DFT results

crystal & symmetry & system & functional & result \\
\hline
La2RuNi3As4 (lanthanum ruthenium nickel arsenide) & #21 & - & HSE06 & density of states within about 0.4 eV of the Fermi level 0.382 states/eV per atom \\
SrHI & #129 & freestanding sheet, 2 layers & rVV10 & cleavage energy 0.33 J/m2 \\